Computed values

Co5NiCu2 [P2/m]
functional: PBE
remark: doubtful: it includes the strain energy of another functional's geometry
energy of mixing from Ni3Cu and Co3Cu in the R-3m structure: 11.19 meV/atom